Compound	Case	Method	Remark	Isotropic ²⁰⁷Pb hyperfine coupling a [MHz]	Axial ²⁰⁷Pb hyperfine coupling b (A∥ = a + 2b) [MHz]
beta-gallium(III) oxide	lead substitutional on gallium (PbGa), charge 0, spin 1/2, on the Ga site with 6 O at a mean 2.00 Å, about Cs symmetry, nucleus: Pb with 6 O at 2.19 to 2.35 Å, part of the defect and with the most spin	r²SCAN on HSE06 geometries	this charge is never the stable one; the isotropic part lacks core polarization	38112	-8.32